First-principles data

GaSe, sheet | GGA-PBE | min. optical phonon freq. at Γ (imag. as negative): 53.62 1/cm
InBCO, sheet | DFT-LDA | min. optical phonon freq. at Γ (imag. as negative): 85.77 1/cm
HgZnSeTe in R3m, #160 | r²SCAN | min. optical phonon freq. at Γ (imag. as negative): 27.34 1/cm
MgCdSTe in R3m, #160, (112̄0) in-plane biaxial strain of +1%, no out-of-plane cell relaxation | GGA-PBE | min. optical phonon freq. at Γ (imag. as negative): 54.76 1/cm